{"compound": "pristine Mo(110)", "system": "full inhibitor layer of (dimethylamino)dimethyl(3,3,3-trifluoropropyl)silane (bound by SiMe2(C2H4CF3)(NMe2) → SiC7H15NF3* + ½ H2), 1.54 nm² periodic slab, molecular surface concentration 2.0 nm⁻²", "method": "r2SCAN+rVV10", "average length of the C–Mo bonds anchoring the molecules to the surface [Å]": 2.36, "average length of the N–Mo bonds anchoring the molecules to the surface [Å]": 2.44, "mean Bader charge of the largest adsorbed fragment of a molecule [e]": -0.69, "supercell dipole moment change from the uninhibited surface, positive when the positive end points to the vacuum [e Å]": 0.75}